Calculated properties

Crystal & Symmetry & Case & Method & Remark & Result \\
\hline
orthorhombic B8N6PAs & #25 & - & PET-MAD-S 1.6+D3(BJ) (machine-learned potential) & without LO-TO splitting & ω_max(Γ) 1605 cm^-1 \\
cubic MoV2 intermetallic & #227 & - & DFT (r2SCAN) & - & electronic DOS in a window of about ±0.2 eV centered on the Fermi energy 0.558 states/eV per atom; Voigt–Reuss–Hill shear modulus 80.96 GPa; aggregate Young's modulus Y (VRH) 216.9 GPa; c11 339.9 GPa; c12 168.5 GPa; c44 77.93 GPa \\
wurtzite ZnS & #186 & -0.8% biaxial strain in the (0001) plane & DFT (PBEsol) & - & strain energy 1.352 meV per atom; mean in-plane normal stress in the tension-positive convention -1.280 GPa \\
monoclinic iron zirconium vanadium oxide FeZrVO6 & #12 & - & PBE+U & - & E_f -2.6 eV atom⁻¹ \\
tetragonal zirconium tungsten oxide ZrWO5 & #107 & - & RPBE & doubtful: it includes the strain energy of another functional's geometry & E_f -2.4 eV atom⁻¹ \\
MgZnSiO4 & C2/m & - & DFT (PBE) & - & electron effective mass m* 0.36 m_e \\
AgLi3Se2 & R-3m & - & DFT (PBEsol) & - & E_f -0.7 eV atom⁻¹ \\
tetragonal hafnium molybdenum sulfide HfMoS4 & #115 & on the lattice of HfZrS4 & DFT (PBE) & doubtful & electronic DOS in a window of about ±0.2 eV centered on the Fermi energy 0.147 states/eV per atom; spin polarization ratio near the Fermi energy 88.20 % \\